## RhPb2 (I4/mcm)
r²SCAN results
L*: 82
CIELAB a*: 1
colour coordinate b*: 2
C*<sub>ab</sub>: 2

## IrMgSr (Pnma)
r²SCAN results
electric field gradient V<sub>zz</sub> at Sr: 2.34 ×10²¹ V/m²
asymmetry parameter of the electric field gradient at Sr: 0.08
Sr NQCC (absolute value): 17.3 MHz
highest-frequency Sr NQR line: 2.88 MHz
electric field gradient V<sub>zz</sub> at Mg: -0.28 ×10²¹ V/m²
asymmetry parameter of the electric field gradient at Mg: 0.78

## WTl<sub>2</sub>KF<sub>6</sub> (P2<sub>1</sub>/c)
r2SCAN+U results
energy above the ground-state hull: 16 meV/atom
crystallographic density D<sub>x</sub>: 6.65 g/cc

## BaMnO3 (P63cm)
r2SCAN+U results
electron density-of-states effective mass: 6.6 m_0
N<sub>C</sub> (300 K): 4.2e+20 cm^-3
separation between the lowest conduction band and the next one of the same spin: 0.00 eV
hole effective mass m<sub>h</sub>*: 4.3 m_0
hole DOS mass m<sub>dh</sub>: 4.6 m_0
effective density of states in the valence band at 300 K: 2.5e+20 cm^-3

## ordered Zr<sub>0.5</sub>Ti<sub>0.5</sub>B<sub>2</sub> (Immm)
r²SCAN results
cell volume per atom: 9.5 A^3/atom

## NiCaSrSi (R3m)
r2SCAN+rVV10 results
avg. Bader charge (Sr): 1.06 e
avg. Bader charge (Ca): 0.86 e
avg. Bader charge (Ni): -0.99 e
avg. Bader charge (Si): -0.94 e

## Rb3Na2CuF9 (P-3m1)
r²SCAN results
4p orbital population per Rb atom (occupied states): 6.0
Rb 4p-band center vs. E<sub>F</sub> (occupied states): -6.95 eV
3d orbital population per Cu atom (occupied states): 8.6
Cu 3d-band center vs. E<sub>F</sub> (occupied states): -3.25 eV
2p orbital population per F atom (occupied states): 5.7
F 2p-band center vs. E<sub>F</sub> (occupied states): -1.41 eV

## Pd<sub>4</sub>IrMg<sub>5</sub> (P4/mmm)
r²SCAN results
L*: 82
CIELAB a*: 2
colour coordinate b*: 5
C*<sub>ab</sub>: 5

## InY<sub>2</sub>C (P6<sub>3</sub>/mmc)
r²SCAN results
avg. Bader charge (Y): 1.71 e
avg. Bader charge (In): -1.10 e
avg. Bader charge (C): -2.31 e

## ordered Sc<sub>3</sub>Ga<sub>0.25</sub>Al<sub>0.75</sub> (P4/mmm)
r²SCAN results
ρλ figure of merit along the worst transport axis: 23.5 ×10⁻¹⁶ Ω m²
spin polarisation of the current: 18 %

## Ga<sub>3</sub>Ir<sub>4</sub>MnCa<sub>2</sub> (P-4m2)
r²SCAN results
largest local spin moment inside an integration sphere: 3.65 Bohr magnetons

## VTeSe (P-1)
r2SCAN+rVV10 results
cell volume per atom: 23.5 A^3/atom

## OsMn<sub>2</sub>BiO<sub>8</sub> (Cmmm), Mössbauer signal from 189Os nuclei
r²SCAN results
Os isomer shift relative to a ¹⁸⁹Ir source: -0.65 mm/s

## IrMg<sub>2</sub> (I4/mmm)
r²SCAN results
nearest-neighbour Mg–Ir distance: 2.68 angstrom

## Co2TaGa (P63/mmc)
r²SCAN results
mean Co Bader volume: 13.2 Å^3
mean Ta Bader volume: 14.2 Å^3
mean Ga Bader volume: 13.4 Å^3

## ZnCo<sub>4</sub> (I4/m)
r²SCAN results
d ln M/d ln V: 0.46
bulk modulus (K): 185 GPa

## Y<sub>2</sub>Se<sub>3</sub> (C2/m)
r2SCAN+rVV10 results
energy above the ground-state hull: 0.0 meV/atom
cohesive energy per atom: 5.55 eV/atom
crystallographic density D<sub>x</sub>: 4.84 g/cc
measured: Y2Se3 (Fddd): density = 5.13 g/cm³

## H<sub>2</sub>S (Pbcm)
r2SCAN+rVV10 results
G: 4.4 GPa
Young's modulus E: 11.2 GPa
negative ratio of transverse to axial strain: 0.28
crystallographic density D<sub>x</sub>: 1.34 g/cc
bulk modulus (K): 8.4 GPa
universal anisotropy factor A<sub>U</sub>: 4.6
measured: H2S (phase not stated): density = 1.217 g/cm³ (78 K)

## PtIrMo (Imm2)
r²SCAN results
reflectance at 450 nm: 67 %
reflectance at 550 nm: 66 %
reflectance at 633 nm: 66 %
reflectance at 650 nm: 66 %

## Sn<sub>3</sub>GaMg<sub>4</sub> (Pmm2)
r²SCAN results
absorption cross section per particle volume (C<sub>abs</sub>/V) for a small sphere immersed in water, 400 to 700 nm: 7.7 μm²/μm³
absorption cross section per particle volume (C<sub>abs</sub>/V) for a small sphere immersed in water, 700 to 1350 nm: 5.2 μm²/μm³

## NiCdF<sub>5</sub> (C2/c)
r2SCAN+U results
hole effective mass along [001]: 2.0 m_0
hole mass along the b-axis: 3.5 m_0

## C<sub>13</sub>H<sub>17</sub>Cl<sub>2</sub>NO (P2<sub>1</sub>)
r2SCAN+rVV10 results
theoretical minimum vertical gap between the valence and conduction bands: 4.19 eV

## Cu<sub>3</sub>SrBa<sub>2</sub>F<sub>14</sub> (C2/c)
r²SCAN results
elastic stiffness C11: 111 GPa
elastic stiffness C12: 54.2 GPa
elastic stiffness C13: 47.7 GPa
elastic stiffness C22: 101 GPa
elastic stiffness C23: 44.5 GPa
elastic stiffness C33: 103 GPa

## AlMnGe (Pnma)
r²SCAN results
K/μ: 1.00
longitudinal acoustic velocity: 5.28 km/s
transverse sound velocity: 3.46 km/s
Debye velocity: 3.79 km/s
Debye characteristic temperature: 463 K
theoretical minimum κ<sub>L</sub>: 1.1 W/mK

## BaHo2Te4 (Pnma)
r2SCAN+rVV10 results
electric field gradient V<sub>zz</sub> at Ba: 1.31 ×10²¹ V/m²
asymmetry parameter of the electric field gradient at Ba: 0.40
Ba NQCC (absolute value): 7.49 MHz
highest-frequency Ba NQR line: 3.84 MHz

## Ta2Fe3Rh (P63/mmc)
r²SCAN results
g(E<sub>F</sub>): 0.89 per eV per atom

## PuTlNa<sub>2</sub>F<sub>6</sub> (R3)
r²SCAN results
saturation magnetization: 0.35 T

## NpKRb<sub>2</sub>F<sub>8</sub> (I-4m2)
r²SCAN results
site-resolved magnetic moment (Np): 1.79 Bohr magnetons

## ordered K<sub>0.5</sub>Li<sub>0.5</sub>BeF<sub>3</sub> (C2/c)
r²SCAN results
electron density-of-states effective mass: 0.63 m_0
N<sub>C</sub> (300 K): 1.2e+19 cm^-3
energy of the next conduction band above the lowest one: 2.54 eV
hole effective mass m<sub>h</sub>*: 9.7 m_0
hole DOS mass m<sub>dh</sub>: 14 m_0
effective density of states in the valence band at 300 K: 1.3e+21 cm^-3

## Bi<sub>2</sub>Rh (Pnnm)
r2SCAN+rVV10 results
Re ε<sub>r</sub> at 633 nm wavelength: 14
imaginary part of the relative permittivity at 633 nm: 24

## Ti<sub>4</sub>GdCa<sub>3</sub>O<sub>12</sub> (Pm)
r2SCAN+U results
5d orbital population per Gd atom (occupied states): 1.2
Gd 5d-band center vs. E<sub>F</sub> (occupied states): -6.00 eV
4f orbital population per Gd atom (occupied states): 7.1
Gd 4f-band center vs. E<sub>F</sub> (occupied states): -5.64 eV
3d orbital population per Ti atom (occupied states): 2.0
Ti 3d-band center vs. E<sub>F</sub> (occupied states): -5.97 eV

## Ti<sub>7</sub>P<sub>4</sub> (C2/m)
r²SCAN results
remark: metallic, and in good metals electrons carry most of the heat
K/μ: 1.82
longitudinal acoustic velocity: 7.71 km/s
transverse sound velocity: 4.34 km/s
Debye velocity: 4.83 km/s
Debye characteristic temperature: 585 K
theoretical minimum κ<sub>L</sub>: 1.5 W/mK